Calculated properties

Compound, Symmetry, Functional, Remark, Result, experiment
Cu2CdGeSe3S, Cm, HSE06, -, computed Eg (direct) 1.05 eV; computed band gap with SOC 1.01 eV, -
CsBa2As5, Cmc2_1, HSE06, -, computed Eg (direct) 1.04 eV; computed band gap with SOC 1.03 eV, -
Th2CBr3, C2/m, HSE06, -, computed Eg (direct) 0.84 eV; computed band gap with SOC 0.28 eV, -
akimotoite (magnesium metasilicate), R-3, HSE06, -, computed Eg (direct) 8.25 eV, "MgSiO3 (enstatite, Pbca): band gap 8.8 eV (300 K, normal-incidence specular reflectance)"
alpha-PbO2-type germania, Pbcn, HSE06, -, computed Eg (direct) 3.98 eV; computed band gap with SOC 3.98 eV, "GeO2 (amorphous): optical gap 5.63 eV; GeO2 (rutile, P42/mnm): band gap 4.6 eV"
CdSnSbAs, Cc, HSE06, -, computed Eg (direct) 0.18 eV, -
rhombohedral alite (tricalcium silicate), -, HSE06, -, computed Eg (direct) 4.82 eV, -
terbium(III) bromide (TbBr3), P6_3/mmc, HSE06, 4f levels left out, computed Eg (direct) 3.64 eV; computed band gap with SOC 3.61 eV, -
Nd3HoO6, R-3, HSE06, 4f levels left out, computed Eg (direct) 5.49 eV; computed band gap with SOC 5.44 eV, -
Zn2SiSe4, I-42m, HSE06, -, computed Eg (direct) 3.32 eV, -
yttrium oxytelluride (Y2O2Te), I4/mmm, r2SCAN, -, computed Eg (direct) 2.77 eV, -
Be2SnSiAs4, I-4, HSE06, -, computed Eg (direct) 1.69 eV; computed band gap with SOC 1.20 eV, -
Lu2HgO4, C2/m, HSE06, -, computed Eg (direct) 3.60 eV; computed band gap with SOC 3.56 eV, -
YBiGeO5, Pbca, HSE06, -, computed Eg (direct) 4.91 eV; computed band gap with SOC 4.52 eV, -
Gd2Si2O7, P21/c, BEEF-vdW, -, computed Eg (direct) 2.61 eV, -
BiTa3O9, Pnma, HSE06, -, computed Eg (direct) 4.14 eV, -